Simulation summary

When a film of Pnma Ca2SiO4(010) on Pbcn Rh2O3(100) is calculated with r2SCAN+rVV10 with HSE06 band edges, the valence band offset ΔE_v (positive if lower in Rh2O3) is -1.55 eV and the conduction band offset ΔE_c (positive if lower in Rh2O3) is 1.81 eV.